We ran scalar-relativistic Hartree-Fock on an isolated pair of neutral Sc atoms (lowest electronic state found, relative to the separate atoms) (remark: not checked against measurements) and found that its interaction energy (1.8 Å apart) is 5.702 eV, its interaction energy (2 Å apart) is 3.597 eV and its interaction energy (2.2 Å apart) is 2.183 eV.
We ran r²SCAN with HSE06 band edges on the silicon interstitial in aluminum nitride (AlN) (remark: a lower state may be missing) and found that its lowest stable charge is -2 e.
When butanethiol adsorbed on non-crystalline Si3N4 with 4.3 surface NH2 and 4.3 surface NH per square nanometer (surface cell area 1.16 nm²) is calculated with rev-vdW-DF2//r²SCAN+rVV10 (remark: not checked against measurements; one patch of a glass that a learned potential made; the slab has a lower form), the molecular adsorption energy (negative if bound) is -0.71 eV.
When a free-standing (110) film of 6 cation layers cut from tetragonal (P42/nmc) HfO2 (indexed on a 3.6 × 3.6 × 5.2 Å cell, with 2 H2O taken up on each face per 26 Å² cell) is calculated with LDA on r²SCAN+rVV10 geometries (remark: not checked against measurements; it may have no barrier to the lower form; sensitive to the arrangement of H; only metastable), the magnitude of the difference between its faces' vacuum levels is 0.00 eV.
When the reaction Ru(PhEt)(chd)* → Ru(cyclo[CH2CHCHCHCHCH])(PhEt)* + H* on Ru(0001) precovered with 7.5 NH per nm² (1.59 nm² cell, PhEt: ethylbenzene, chd: 1,3-cyclohexadiene) is calculated with RPBE//rev-vdW-DF2 (remark: any barrier to entering the layer is left out), the energy of the transition state relative to the gas-phase reactant is 1.76 eV.
We ran r²SCAN on S trapped at a vacancy of Ir in IrAl in Pm-3m (S next to 8 Al and 1 Ir) (remark: the real crystal is probably full of vacancies, unlike this ideal one) and found that its shortest S-Al distance is 2.33 Å, its shortest S-Ir distance is 2.41 Å and its distance of S from the nearest ideal Ir site (a vacated one) is 0.69 Å.
When the reaction O-H* + Ru(tmm)(CO)3 → O-Ru(CO)3(tmm·H)* (Ru(tmm)(CO)3 = tricarbonyl(trimethylenemethane)ruthenium) at a full inhibitor layer of bis(dimethylamino)dimethylsilane (bound by SiMe2(NMe2)2 + H* → SiC4H12N* + C2H7N; 1.4 per nm²) on Cu2O(100) model of the Cu native oxide, with 5.6 bridging OH sites per nm² (surface cell area 1.43 nm²) is calculated with r²SCAN+rVV10, the Bader charge of the reacting O atom at the transition state is -1.12 e, the Bader charge of the reacting H atom at the transition state is 0.43 e, the Bader charge of the reacting Ru atom at the transition state is 1.03 e and the Bader charge of the reacting C atom at the transition state is -0.20 e.
When gallium-doped Hf0.5Zr0.5O2, antipolar orthorhombic phase (Pbca), 6.25% of cation sites doped, 1.56% of oxygen sites vacant as compensation (+1% biaxial strain relative to the polar phase's (001) plane, lowest-energy orientation for this phase, one Hf15Zr15Ga2O63 SQS cell) is calculated with GGA-PBEsol (remark: not checked against measurements), the shortest edge of the pseudocubic cell is 4.961 Å, the middle edge of the pseudocubic cell is 5.073 Å and the longest edge of the pseudocubic cell is 5.288 Å.